First-principles data

We ran HSE06 on the (1 0 1) facet of tetragonal V8Cr (space group I4/mmm) (film thickness 11.1 Å) (remark: doubtful: it includes the strain energy of another functional's geometry) and found that its γ_surf is 2.77 J/m2.